compound  symmetry  method  result  expt.
orthorhombic Cu2CsI3  Cmcm  HSEsol  calculated smallest direct band-gap energy E_g,dir 3.48 eV; ρ_calc 5.04 g cm⁻³; energy relative to the most stable decomposition products -9 meV/atom  density 5.01 g/cm³ (single crystal)
tetragonal Co2Lu  I4_1/amd  PBE with spin-orbit coupling in second variation  orbital part of the moment on the most strongly magnetic atom with the Perdew-Burke-Ernzerhof functional 0.094 μB  -
trigonal potassium ferrate (K2FeO4)  P-3m1  r²SCAN+U  calculated smallest direct band-gap energy E_g,dir 2.19 eV  -
LaCuS2  P21/c  r²SCAN  ΔE_f -1.69 eV/atom  -